{"compound": "In4GaAlAs5P", "space_group": "Cm", "method": "DFT (PBE)", "mean distance from As to its 4 nearest neighbours [Å]": 2.602, "mean distance from P to its 4 nearest neighbours [Å]": 2.587}
{"compound": "Ga2Al2As3P", "space_group": "Fmm2", "method": "DFT (PBE)", "mean distance from As to its 4 nearest neighbours [Å]": 2.478}
{"compound": "Bi6Sb2AsPO8Cl2", "space_group": "P1", "method": "DFT (PBE)", "mean distance from As to its 4 nearest neighbours [Å]": 2.952}
{"compound": "ordered In₀.₂₅Ga₀.₇₅As₀.₂₅P₀.₂₅Sb₀.₅", "space_group": "#8", "method": "DFT (PBEsol)", "mean distance from As to its 4 nearest neighbours [Å]": 2.527, "mean distance from P to its 4 nearest neighbours [Å]": 2.468}
{"compound": "Sb₂AsPO₈", "space_group": "#6", "method": "PBE+D3(BJ)", "remark": "doubtful", "mean distance from As to its 4 nearest neighbours [Å]": 1.716}
{"compound": "ordered In₀.₂₅Ga₀.₇₅Sb₀.₇₅As₀.₂₅", "space_group": "#38", "method": "DFT (PBE)", "mean distance from As to its 4 nearest neighbours [Å]": 2.609}
{"compound": "GaB₅Sb₃As₃", "space_group": "#8", "method": "r2SCAN meta-GGA", "mean distance from As to its 4 nearest neighbours [Å]": 2.162, "mean distance from Sb to its 4 nearest neighbours [Å]": 2.331}
{"compound": "Bi₃Al₂Ga₂As", "space_group": "#42", "method": "DFT (PBEsol)", "mean distance from As to its 4 nearest neighbours [Å]": 2.500}
{"compound": "Al6PAs5", "space_group": "Pm", "method": "r2SCAN meta-GGA", "mean distance from As to its 4 nearest neighbours [Å]": 2.452}
{"compound": "ordered Al₀.₅Ga₀.₅As", "space_group": "#8", "method": "DFT (PBEsol)", "mean distance from As to its 4 nearest neighbours [Å]": 2.456}
{"compound": "ordered Ga₀.₂₅Al₀.₇₅P₀.₂₅Sb₀.₅As₀.₂₅", "space_group": "#6", "method": "r2SCAN meta-GGA", "mean distance from As to its 4 nearest neighbours [Å]": 2.473, "mean distance from Sb to its 4 nearest neighbours [Å]": 2.644}
{"compound": "InGa2Al3As2P4", "space_group": "P1", "method": "DFT (PBEsol)", "mean distance from As to its 4 nearest neighbours [Å]": 2.481}
{"compound": "In₃SbAs₂", "space_group": "#36", "method": "DFT (PBEsol)", "mean distance from As to its 4 nearest neighbours [Å]": 2.644}
{"compound": "Al₃In₃AsPSb₄", "space_group": "#8", "method": "DFT (PBE)", "mean distance from As to its 4 nearest neighbours [Å]": 2.629, "mean distance from P to its 4 nearest neighbours [Å]": 2.558}
{"compound": "ordered Al₀.₂₅In₀.₂₅Ga₀.₅As", "space_group": "#6", "method": "DFT (PBEsol)", "mean distance from As to its 4 nearest neighbours [Å]": 2.501}
{"compound": "In4GaSbAs4", "space_group": "Imm2", "method": "DFT (PBEsol)", "mean distance from As to its 4 nearest neighbours [Å]": 2.616}
{"compound": "ordered Ga₀.₅Al₀.₅As₀.₅P₀.₅", "space_group": "#24", "method": "DFT (PBE)", "mean distance from As to its 4 nearest neighbours [Å]": 2.475}
{"compound": "AlGa₃In₂As₆", "space_group": "#8", "method": "DFT (PBEsol)", "mean distance from As to its 4 nearest neighbours [Å]": 2.516}
{"compound": "ordered In₀.₅Ga₀.₅As₀.₂₅P₀.₇₅", "space_group": "#42", "method": "DFT (PBEsol)", "mean distance from As to its 4 nearest neighbours [Å]": 2.529}
{"compound": "In4GaAsPSb3", "space_group": "Cm", "method": "DFT (PBEsol)", "mean distance from As to its 4 nearest neighbours [Å]": 2.645, "mean distance from P to its 4 nearest neighbours [Å]": 2.537}
{"compound": "ordered Al₀.₇₅Ga₀.₂₅Sb₀.₅As₀.₅", "space_group": "#35", "method": "DFT (PBEsol)", "mean distance from As to its 4 nearest neighbours [Å]": 2.500}
{"compound": "Ga₂In₄As₃Sb₃", "space_group": "#5", "method": "DFT (PBEsol)", "mean distance from As to its 4 nearest neighbours [Å]": 2.595}
{"compound": "AlIn₅As₂P₄", "space_group": "#25", "method": "r2SCAN meta-GGA", "mean distance from As to its 4 nearest neighbours [Å]": 2.596}
{"compound": "ordered In₀.₄Ga₀.₄Al₀.₂As", "space_group": "#8", "method": "DFT (PBEsol)", "mean distance from As to its 4 nearest neighbours [Å]": 2.528}